CoCuSn (I4mm), at 8 GPa
functional: PBEsol+SOC
density of states within about 0.2 eV of the Fermi level: 0.594 states/eV per atom
largest spin moment on one atom: 0.676 μB
largest orbital moment on one atom, in size: 0.071 μB

tetragonal ZrIr2SiGe (I4mm, #107)
functional: LDA
density of states within about 0.4 eV of the Fermi level: 0.374 states/eV per atom